When a silicon-for-hafnium substitution next to a tantalum-for-hafnium substitution in HZO (Pc) (polar orthorhombic phase, Hf and Zr in alternate (001) planes, charge +1, atom: Ta with 7 O at 1.91 to 2.29 Å, part of the defect) is calculated with r2SCAN ΔSCF (remark: such values missed their lab check, which had only other elements; the frozen core may make Ta's shifts 10 to 20% too large), the core-level Ta 4f binding-energy shift (relative to Ta on Hf's site at charge +1) is -0.31 eV, the initial-state part of the Ta 4f shift (relative to Ta on Hf's site at charge +1) is -0.35 eV and the final-state (screening) part of the Ta 4f shift (relative to Ta on Hf's site at charge +1) is 0.04 eV.